Simulation summary

Crystal & Space group & Functional & Volume [Å³/atom] \\
\hline
chalcopyrite AsGa$_2$P & - & HSE06+D3 & 20.8 \\
Cu$_2$SSe$_2$Sn & Cc & r²SCAN & 22.1 \\